First-principles data

AlAs, H in an interstitial position complexed with an As monovacancy, charge state +2, C_3v symmetry / PBEsol at r²SCAN's lattice / bond length r(H–Al) at the defect centre (64-site cell, one-point Brillouin-zone sampling) 1.693 Å